Computed values

Calculations on neutral H_i in PdBe12 in I4/mmm, No. 139 (52 atoms per supercell) with DFT-HSE06 yield a density of states within about 0.4 eV of the Fermi energy of 0.120 states/eV per atom.